Relaxed structures from a DFT study of Co on Si's site near the interface of pseudomorphic Si0.75Ge0.25 on Si(001)

They can include metastable forms and reference structures, such as a clean host or a free molecule. Learned potentials proposed many of the starting structures, and made any amorphous part.

A periodic cell (CoGe60Si419, charge -2, net moment 3 μB), relaxed in HSE06:
480
Lattice="12.174 12.174 0 -12.174 12.174 0 0 0 32.9198" pbc="T T T"
Si -0.61 1.856 0.691
Ge -1.83 5.476 0.713
Si 1.83 6.684 0.708
Si -6.706 7.927 0.704
Si 5.469 7.926 0.706
Ge -3.054 9.136 0.713
Ge 9.12 9.135 0.713
Ge 0.63 10.307 0.69
Si -7.905 11.567 0.713
Si 4.271 11.564 0.713
Si -4.26 12.774 0.685
Si 7.914 12.773 0.685
Si -0.61 14.029 0.691
Si -9.137 15.206 0.711
Si 3.038 15.205 0.709
Si -5.495 16.462 0.689
Si 6.679 16.462 0.687
Ge -1.831 17.647 0.713
Si 1.83 18.857 0.707
Ge 0.63 22.482 0.689
Ge 0.013 0.026 2.088
Si -1.203 3.634 2.105
Si 2.406 4.85 2.061
Si -6.068 6.11 2.052
Si 6.106 6.11 2.055
Si -2.422 7.31 2.121
Si 1.232 8.478 2.109
Si -7.319 9.739 2.085
Si 4.856 9.738 2.087
Si -3.704 10.98 2.087
Si 8.469 10.98 2.087
Ge 0.013 12.2 2.087
Si -8.514 13.39 2.08
Si 3.661 13.389 2.077
Ge -4.864 14.618 2.083
Ge 7.31 14.618 2.081
Si -1.205 15.806 2.106
Si 2.406 17.023 2.059
Si -2.424 19.482 2.12
Si 1.231 20.651 2.107
Ge 4.249 5.497 3.442
Si -4.264 6.712 3.436
Ge 4.249 17.671 3.439
Si -4.263 18.885 3.438
Si -3.009 3.032 3.475
Si 0.603 4.276 3.462
Si -0.592 7.893 3.479
Si -9.134 9.137 3.466
Si 3.04 9.135 3.469
Si -5.508 10.355 3.459
Si 6.669 10.353 3.463
Ge -1.869 11.569 3.499
Ge 10.304 11.569 3.498
Si -10.309 12.786 3.469
Si 1.868 12.783 3.466
Si -6.706 13.971 3.464
Si 5.469 13.97 3.462
Si -3.01 15.204 3.48
Si 0.604 16.449 3.46
Si -0.592 20.065 3.474
Si 3.61 7.32 4.846
Si -4.883 8.519 4.786
Si 7.293 8.516 4.792
Si -1.2 9.709 4.831
Si -9.706 10.975 4.825
Si 2.467 10.975 4.825
Si -6.086 12.177 4.841
Si 6.087 12.177 4.841
Si 3.61 19.494 4.843
Si -1.202 21.879 4.826
Ge 1.211 2.436 4.875
Ge -3.641 4.88 4.855
Si 0.006 6.078 4.861
Si -2.454 13.419 4.898
Si 9.721 13.423 4.894
Ge 1.213 14.606 4.869
Ge -7.305 15.8 4.883
Ge 4.869 15.799 4.88
Ge -3.642 17.053 4.858
Si 0.005 18.251 4.857
Si 1.823 6.681 6.232
Ge -6.695 7.886 6.208
Ge 5.48 7.883 6.213
Ge -3.045 9.082 6.201
Ge 0.622 10.367 6.228
Si -7.913 11.62 6.204
Si 4.261 11.616 6.204
Si -4.289 12.817 6.228
Si 7.888 12.821 6.221
Si 1.822 18.856 6.228
Ge -3.039 21.253 6.205
Ge 0.618 22.538 6.221
Si -0.642 1.826 6.275
Si 3.03 3.051 6.294
Si -1.79 5.464 6.256
Si -0.636 13.997 6.272
Si 3.03 15.222 6.291
Si -5.466 16.428 6.272
Si 6.709 16.426 6.268
Si -1.788 17.639 6.255
Si -0.003 0.023 7.641
Si -1.214 3.652 7.645
Si 2.431 4.879 7.635
Si -2.458 7.25 7.615
Si 1.21 8.498 7.59
Ge -7.292 9.79 7.605
Ge 4.878 9.787 7.607
Ge -3.634 10.978 7.619
Ge 8.542 10.984 7.61
Si 0 12.202 7.65
Si -8.515 13.4 7.626
Si 3.655 13.397 7.625
Si -4.871 14.613 7.627
Si 7.303 14.614 7.626
Si -1.209 15.821 7.636
Si 2.428 17.051 7.628
Si -6.097 18.225 7.637
Si 6.08 18.226 7.629
Si -2.454 19.419 7.624
Si 1.208 20.671 7.586
Si 0.613 4.266 9.009
Si 4.261 5.444 9.006
Si -4.271 6.646 8.979
Ge -0.629 7.915 8.999
Ge 3.008 9.13 9.018
Si -5.463 10.36 9.011
Si 6.717 10.362 8.997
Si -1.796 11.576 9.034
Si 10.377 11.576 9.028
Si -10.346 12.8 8.983
Si 1.834 12.801 8.998
Si -6.7 14.04 8.992
Si 5.476 14.026 8.987
Si -3.039 15.203 8.991
Si 9.126 15.203 9.002
Si 0.614 16.441 9.006
Si 4.261 17.617 8.992
Si -4.269 18.823 8.983
Ge -0.62 20.09 9.009
Ge 3.005 21.32 9.008
Si -3.688 17.005 10.347
Si 1.26 2.443 10.354
Si -3.687 4.843 10.36
Si 0.025 6.086 10.381
Ge 3.661 7.262 10.438
Ge -4.855 8.504 10.382
Ge 7.307 8.513 10.374
Si -1.217 9.761 10.418
Si -9.795 10.993 10.379
Si 2.375 10.982 10.382
Ge -6.057 12.208 10.386
Ge 6.112 12.197 10.385
Si -2.446 13.388 10.373
Si 9.733 13.386 10.376
Si 1.251 14.626 10.364
Si -7.308 15.821 10.405
Si 4.864 15.818 10.386
Si 0.024 18.249 10.392
Ge 3.661 19.442 10.414
Si -1.222 21.938 10.42
Ge -0.58 1.803 11.749
Ge -1.849 5.503 11.74
Ge -1.863 17.688 11.738
Si 3.02 3.075 11.764
Si 1.797 6.641 11.804
Si 5.527 7.843 11.81
Si -6.672 7.874 11.803
Si -3.033 9.161 11.787
Si 9.134 9.158 11.782
Si 0.613 10.33 11.783
Ge -7.956 11.596 11.777
Ge 4.221 11.56 11.779
Si -4.225 12.815 11.802
Si 7.951 12.798 11.793
Ge -0.587 13.971 11.753
Si 3.043 15.227 11.764
Si 6.686 16.428 11.756
Si -5.477 16.458 11.757
Si 1.809 18.848 11.798
Si 0.61 22.521 11.774
Si -2.47 7.336 13.146
Si 1.259 8.511 13.131
Si 3.602 13.409 13.15
Si -4.872 14.641 13.131
Si 7.311 14.622 13.131
Si 1.251 20.705 13.128
Ge -1.223 3.656 13.196
Si 2.49 4.878 13.165
Ge -7.287 9.719 13.187
Ge 4.87 9.681 13.194
Si -3.643 10.974 13.157
Si 8.525 10.966 13.16
Si 0.009 12.13 13.166
Si -8.557 13.442 13.156
Ge -1.228 15.837 13.182
Si 2.446 17.039 13.154
Si -6.112 18.212 13.18
Si 6.097 18.234 13.163
Si -2.475 19.517 13.156
Si 0.015 24.312 13.17
Si 0.671 4.263 14.489
Co 4.264 5.48 14.529
Si -4.263 6.695 14.53
Ge -0.607 7.938 14.516
Si -1.821 11.556 14.524
Si 10.353 11.556 14.518
Si -10.34 12.759 14.521
Si 1.819 12.754 14.526
Ge 5.467 13.997 14.53
Si 9.079 15.24 14.539
Si -3.098 15.256 14.543
Si 0.641 16.44 14.526
Si 4.263 17.651 14.53
Si -4.284 18.872 14.499
Ge -0.611 20.13 14.508
Si 3.02 9.086 14.594
Si 6.726 10.345 14.554
Si -5.433 10.352 14.56
Ge -6.704 14.027 14.564
Si 3.027 21.285 14.557
Ge 1.248 2.439 15.919
Si -3.658 4.883 15.912
Ge 0.046 6.061 15.929
Si 3.669 7.253 15.895
Si -4.855 8.514 15.905
Si 7.299 8.504 15.903
Si -1.225 9.768 15.924
Si -9.741 10.949 15.902
Si 2.427 10.946 15.893
Si -6.088 12.149 15.916
Si 6.082 12.143 15.925
Ge -2.464 13.4 15.91
Ge 9.719 13.394 15.915
Ge 1.223 14.601 15.92
Si -7.316 15.907 15.912
Si 4.871 15.854 15.924
Si -3.686 17.072 15.909
Ge 0.012 18.254 15.933
Si 3.659 19.47 15.908
Si -1.232 21.948 15.928
Si -0.604 1.834 17.306
Si -1.835 5.466 17.286
Si 1.885 6.727 17.309
Si -6.688 7.918 17.266
Si 5.452 7.926 17.262
Si -3.041 9.128 17.28
Si 9.116 9.125 17.27
Si 0.61 10.357 17.279
Si 4.247 11.549 17.273
Si -7.919 11.559 17.273
Si -4.301 12.77 17.308
Si 7.877 12.765 17.304
Si -0.624 14.004 17.317
Si -9.063 15.22 17.302
Si 3.075 15.228 17.303
Si -5.495 16.425 17.281
Si 6.698 16.448 17.279
Si -1.864 17.638 17.288
Si 1.863 18.877 17.308
Si 0.607 22.536 17.275
Si 2.447 4.87 18.644
Si -6.086 6.096 18.642
Si 6.084 6.098 18.623
Si -2.431 7.301 18.641
Si -7.308 9.737 18.636
Si 4.878 9.736 18.646
Si -3.659 10.948 18.65
Si 3.662 13.383 18.641
Si 7.298 14.613 18.643
Si -2.441 19.48 18.64
Si 1.221 20.708 18.642
Si 0 0.002 18.653
Si -1.222 3.654 18.658
Si 1.211 8.527 18.651
Si 8.512 10.943 18.651
Si -0.002 12.171 18.652
Si -8.523 13.383 18.652
Si -4.866 14.621 18.653
Si -1.231 15.832 18.661
Si 2.445 17.045 18.662
Si 0.618 4.267 20.002
Si 4.269 5.483 20.002
Si -4.259 6.701 20.003
Si -0.612 7.919 20.01
Si -9.13 9.135 20.007
Si 3.044 9.137 20.003
Si -5.485 10.343 20.008
Si 6.688 10.352 20.017
Si -1.83 11.56 20.01
Si 10.344 11.56 20.003
Si -10.345 12.777 20.014
Si 1.829 12.785 20.004
Si -6.694 13.998 20.007
Si 5.479 14 20.01
Si -3.047 15.208 20.023
Si 9.125 15.214 20.009
Si 0.606 16.439 20.008
Si 4.269 17.657 20.015
Si -4.273 18.873 19.998
Si -0.61 20.087 19.997
Si 1.217 2.437 21.363
Si -3.655 4.871 21.365
Si 0.001 6.089 21.364
Si 3.652 7.307 21.362
Si -4.873 8.521 21.37
Si 7.301 8.521 21.368
Si -1.225 9.738 21.373
Si -9.741 10.955 21.375
Si 2.438 10.959 21.366
Si -6.086 12.175 21.367
Si 6.093 12.179 21.375
Si -2.432 13.385 21.376
Si 9.737 13.387 21.367
Si 1.217 14.61 21.365
Si -7.304 15.829 21.363
Si 4.872 15.827 21.37
Si -3.657 17.048 21.363
Si -0.001 18.266 21.366
Si 3.651 19.483 21.369
Si -1.22 21.91 21.364
Si -0.609 1.826 22.723
Si 3.043 3.047 22.723
Si -1.826 5.479 22.723
Si 1.827 6.699 22.724
Si -6.698 7.914 22.73
Si 5.475 7.914 22.727
Si -3.049 9.132 22.734
Si 9.128 9.129 22.727
Si 0.608 10.35 22.725
Si -7.912 11.567 22.729
Si 4.261 11.57 22.728
Si -4.261 12.778 22.731
Si 7.916 12.784 22.734
Si -0.605 13.997 22.731
Si 3.042 15.22 22.727
Si -5.479 16.434 22.726
Si 6.698 16.435 22.73
Si -1.829 17.653 22.723
Si 1.824 18.872 22.728
Si 0.605 22.518 22.729
Si -0.002 0.001 24.086
Si -1.219 3.652 24.085
Si 2.433 4.872 24.084
Si -6.088 6.087 24.089
Si 6.085 6.087 24.086
Si -2.436 7.303 24.087
Si 1.217 8.523 24.086
Si -7.305 9.742 24.089
Si 4.87 9.741 24.086
Si -3.655 10.956 24.096
Si 8.523 10.955 24.09
Si 0.002 12.173 24.091
Si -8.524 13.395 24.085
Si 3.652 13.395 24.088
Si -4.87 14.608 24.086
Si 7.308 14.61 24.091
Si -1.218 15.827 24.085
Si 2.433 17.045 24.087
Si -2.436 19.477 24.087
Si 1.213 20.695 24.091
Si 0.608 4.264 25.445
Si 4.259 5.478 25.445
Si -4.26 6.694 25.449
Si -0.61 7.914 25.447
Si -9.132 9.133 25.447
Si 3.043 9.134 25.445
Si 6.695 10.347 25.448
Si -10.35 12.786 25.445
Si 1.827 12.785 25.45
Si -6.697 14 25.445
Si 5.478 14.001 25.447
Si -3.044 15.215 25.447
Si 0.607 16.437 25.448
Si 4.259 17.652 25.447
Si -4.262 18.867 25.446
Si -3.042 3.044 25.45
Si -5.482 10.347 25.452
Si -1.826 11.566 25.451
Si 10.348 11.567 25.451
Si -0.612 20.086 25.45
Si 1.216 2.438 26.807
Si -3.654 4.867 26.81
Si -0.002 6.088 26.808
Si 3.651 7.306 26.802
Si -4.869 8.52 26.808
Si 7.306 8.52 26.806
Si -1.217 9.739 26.809
Si -9.74 10.961 26.806
Si 2.436 10.959 26.807
Si -6.092 12.175 26.808
Si 6.085 12.174 26.807
Si -2.435 13.393 26.812
Si 9.739 13.393 26.812
Si 1.217 14.612 26.809
Si -7.306 15.826 26.804
Si 4.869 15.826 26.806
Si -3.656 17.04 26.807
Si -0.003 18.261 26.811
Si 3.65 19.48 26.804
Si -1.218 21.914 26.809
Si -0.607 1.831 28.171
Si 3.045 3.046 28.167
Si -1.829 5.476 28.169
Si 1.827 6.699 28.165
Si -6.696 7.91 28.163
Si 5.478 7.91 28.161
Si -3.044 9.133 28.17
Si 9.129 9.132 28.169
Si 0.611 10.35 28.166
Si -7.917 11.568 28.17
Si 4.26 11.567 28.17
Si -4.266 12.783 28.168
Si 7.909 12.783 28.168
Si -0.608 14.004 28.172
Si 3.045 15.22 28.168
Si -5.483 16.431 28.168
Si 6.692 16.432 28.169
Si -1.831 17.647 28.169
Si 1.826 18.873 28.167
Si 0.61 22.524 28.166
Si 0.005 0.003 29.526
Si -1.218 3.654 29.537
Si 2.437 4.874 29.525
Si 6.078 6.084 29.525
Si -2.44 7.301 29.524
Si 1.222 8.525 29.526
Si -7.302 9.736 29.52
Si 4.873 9.734 29.52
Si -3.654 10.96 29.53
Si 8.52 10.96 29.53
Si 0.005 12.176 29.526
Si -8.523 13.396 29.532
Si 3.652 13.395 29.531
Si -4.877 14.606 29.531
Si 7.298 14.605 29.532
Si -1.219 15.827 29.537
Si 2.436 17.047 29.526
Si 6.078 18.258 29.526
Si -2.441 19.474 29.524
Si 1.221 20.699 29.527
Si 0.616 4.266 30.89
Si 4.255 5.48 30.896
Si -4.272 6.697 30.881
Si -0.61 7.909 30.875
Si -9.12 9.126 30.887
Si 3.055 9.125 30.887
Si -5.484 10.35 30.886
Si 6.691 10.349 30.886
Si -1.823 11.574 30.884
Si 10.351 11.574 30.883
Si -10.347 12.785 30.892
Si 1.828 12.783 30.892
Si -6.701 14.002 30.9
Si 5.474 14.001 30.9
Si -3.051 15.213 30.891
Si 9.124 15.213 30.891
Si 0.616 16.439 30.89
Si 4.255 17.654 30.896
Si -4.273 18.87 30.881
Si -0.611 20.082 30.875
Si -3.68 4.867 32.235
Si 0.02 6.099 32.243
Si -4.9 8.515 32.239
Si 7.273 8.514 32.24
Si -1.221 9.735 32.217
Si -9.7 10.961 32.237
Si 2.475 10.96 32.238
Si -3.681 17.04 32.235
Si 0.019 18.272 32.243
Si -1.221 21.909 32.217
Si 1.22 2.439 32.253
Si 3.65 7.304 32.265
Si -6.089 12.171 32.257
Si 6.086 12.17 32.256
Si -2.432 13.392 32.257
Si 9.743 13.393 32.257
Si 1.22 14.612 32.252
Si -7.319 15.828 32.263
Si 4.856 15.828 32.261
Si 3.649 19.478 32.264
